DFT results

| crystal | space group | case | functional | work function φ [eV] |
|---|---|---|---|---|
| CoZr4(010) surface | Ibam | film thickness 12.6 Å | r2SCAN | 3.44 |
| Ni2AgIn2 | P3m1 | (11-20) surface, 4.3 Å film | LDA | 4.57 |
| InAgPdHf(110) surface | F-43m | film thickness 9.3 Å | r²SCAN+rVV10 | 4.51 |
| InZnHf2(110) surface | P4/mmm | film thickness 8.5 Å | PBEsol | 3.98 |
| PdCoP(100) surface | P4/nmm | film thickness 7.1 Å | r²SCAN+rVV10 | 4.88 |
| ScPtAgZn | - | (110) film, about 9 Å thick, with Au for the outermost Ag | PBEsol | 4.30 |
| In2Ti6N(10-10) surface | P-3m1 | film thickness 15.3 Å | r2SCAN | 4.22 |
| Sn2NbS6 | - | nanosheet | HSE06 | 5.73 |
| ZrBi | P4/nmm | (001) surface, 12.5 Å film | r2SCAN | 4.42 |
| RuPd2NiGe2 | P42/nmc | (001) surface, 19.1 Å film | PBEsol | 4.79 |
| Nb2ZnAl3 | P63/mmc | (10-10) surface, 13.3 Å film | MS1 | 4.14 |
| NiCr4V5(101) surface | P4/mmm | film thickness 11.3 Å | r2SCAN | 3.70 |